Calculated properties

Within r2SCAN, a sheet of WTeSe is found to have a formation energy of -0.32 eV per atom. Sc2GeHfO7 (Cm) was studied in LDA, where its formation energy equals -3.36 eV per atom. Within PBEsol, Sr2RuBiO6 (Fm-3m) (remark: not the ground state) is found to have a formation energy of -1.84 eV per atom. Within LDA, Te2MoO9 (Cmmm) (remark: doubtful: it includes the strain energy of another functional's geometry) is found to have a formation energy of -1.37 eV per atom.